Computed values

DFT-r2SCAN predicts that RbAmO₂ (P6₃/mmc) has a number of 2p electrons per oxygen atom in filled states of 4.9 and a band center ε_2p − EF of occupied O states of -4.10 eV.
DFT-r2SCAN predicts that LaYMn₂Si₂C (Cm) has a number of 3p electrons per silicon atom in filled states of 3.2, a band center ε_3p − EF of occupied Si states of -2.86 eV, a number of 2p electrons per carbon atom in filled states of 3.4 and a band center ε_2p − EF of occupied C states of -2.93 eV.
DFT-r2SCAN predicts that Y₂Cu₂O₂SeS (P4mm) has a number of 4d electrons per yttrium atom in filled states of 1.3, an Y 4d-band center vs. VBM (occupied states) of -4.34 eV, a number of 3d electrons per copper atom in filled states of 9.8, a Cu 3d-band center vs. VBM (occupied states) of -2.14 eV, a number of 2p electrons per oxygen atom in filled states of 4.9 and an O 2p-band center vs. VBM (occupied states) of -3.96 eV.
r2SCAN+rVV10 gives La₆SnS₅ (C2/m) a number of 5d electrons per lanthanum atom in filled states of 2.0, a number of 4f electrons per lanthanum atom in filled states of 0.2, a band center ε_4f − EF of occupied La states of -2.27 eV, a number of 5s electrons per tin atom in filled states of 1.3, a band center ε_5s − EF of occupied Sn states of -7.08 eV and a number of 5p electrons per tin atom in filled states of 2.9.